Computed values

[r2SCAN] SnAg₃F₈ (C222): Sn–F nearest-neighbor distance = 1.97 Å, Ag–F nearest-neighbor distance = 2.12 Å
[r2SCAN] AuPd₂Se₃ (P3̄m1): Re ε_r at 633 nm wavelength = -2.2, ε_2 at 633 nm = 31
[HSE06] LiOsWO6 (P42nm): calculated minimum direct band gap = 2.07 eV
[r2SCAN+rVV10 shifted to the HSE06 gap] PtIr2(NH3)10Cl10 (C2/m): long-wavelength limit of the optical refractive index n_∞ = 1.86, ε_∞ = 3.46, 589 nm refractive index = 1.99, long-wavelength Δn = 0.073, 589 nm birefringence = 0.287, photon energy hν at the 1 per micron onset of direct absorption = 2.16 eV
[r2SCAN] IrTi₆N₄ (Cmcm): density of electronic states at ε_F = 0.49 per eV per atom
[r2SCAN+rVV10 shifted to the HSE06 gap] C11H12O3 (C2): n_b(589 nm) = 1.60, index of refraction at 589 nm for light polarized 13° from the c-axis = 1.86, principal refractive index at 589 nm (22° from a) = 2.07
[r2SCAN+U] Co₂Mn₃SnP₆O₂₄ (P1): CBM effective mass = 6.30 m₀
[r2SCAN] In₄AgBa₅ (P4/mmm): Ba–Ag nearest-neighbor distance = 3.62 Å, Ba–In nearest-neighbor distance = 3.64 Å